| Crystal | Method | Minimum adsorbate–surface Ti–N distance [Å] | Shortest Ti(adsorbate)–Ti(surface) bond length [Å] | Minimum adsorbate–surface I–Ti distance [Å] | Minimum adsorbate–surface N–Ti distance [Å] | Adsorbate Ti–I bond length [Å] | Adsorbate Ti–N bond length [Å] |
|---|---|---|---|---|---|---|---|
| Ti(NH<sub>2</sub>)I on N/Ti-terminated TiN(100) | rev-vdW-DF2 | 1.89 | 2.89 | 3.08 | 2.23 | 2.68 | 2.01 |